Computed values

Compound	Symmetry	Case	Theory	Remark	Surface energy γ [J/m^2]
orthorhombic MnBiS₂Cl	Pnma	(010)-oriented surface, film thickness 7.7 Å	r²SCAN+rVV10	not the ground state; doubtful: it includes the strain energy of another functional's geometry	0.54
trigonal MgCd₂STe₂	P3m1	(11-20)-oriented surface, film thickness 8.8 Å	HSEsol	doubtful: it includes the strain energy of another functional's geometry	0.29
orthorhombic Mg₅In₆Al intermetallic	Immm	(001)-oriented surface, film thickness 20.4 Å	PET-OMAD-S (machine-learned potential)	-	0.56
tetragonal ordered AlP₀.₄Sb₀.₆	I-4m2	(100)-oriented surface, film thickness 8.3 Å	hybrid DFT (HSE06)	doubtful: it includes the strain energy of another functional's geometry	0.66
LaZrNbN3	P21/m	(010) surface, 9.9 Å film	DFT (PBEsol)	-	2.08
hexagonal Sc₂AsTe	P6₃/mmc	(11-20)-oriented surface, film thickness 5.9 Å	DFT (r2SCAN)	-	1.14
monoclinic Lu₂Zr₂O₇ (lutetium zirconium oxide)	C2/m	(110)-oriented surface, film thickness 16.3 Å	HISS	doubtful: it includes the strain energy of another functional's geometry	1.32
β-ZrSi	Cmcm	(100) surface, 7.5 Å film	BLYP	doubtful: it includes the strain energy of another functional's geometry	1.73
Ba2AuSb	Fm-3m	(110) surface, 5.7 Å film	DFT (r2SCAN)	-	0.48
tetragonal IrNi₄ intermetallic	I4/m	(110)-oriented surface, film thickness 11.9 Å	hybrid DFT (HSE06)	doubtful: it includes the strain energy of another functional's geometry	1.59
Y5Bi4Se	I4/m	(100) surface, 4.8 Å film	DFT (r2SCAN)	-	0.80
trigonal La₃In₂Ga intermetallic	P-3m1	(10-10)-oriented surface, film thickness 4.7 Å	r²SCAN+SOC	doubtful: it includes the strain energy of another functional's geometry	0.89
monoclinic YO₂ (yttrium oxide)	C2/m	(010)-oriented surface, film thickness 3.7 Å	DFT (r2SCAN)	-	1.34
tetragonal Ta₂NbGa₂ intermetallic	P4/mbm	(100)-oriented surface, film thickness 13.7 Å	DFT (LDA)	doubtful: it includes the strain energy of another functional's geometry	3.00
orthorhombic ScPtGe (scandium platinum germanide)	Pnma	(001)-oriented surface, film thickness 14.8 Å	r²SCAN-L	doubtful: it includes the strain energy of another functional's geometry	1.65
hexagonal CoWP₂ (cobalt tungsten phosphide)	P6₃/mmc	(11-20)-oriented surface, film thickness 4.9 Å	optB86b-vdW	doubtful: it includes the strain energy of another functional's geometry	2.48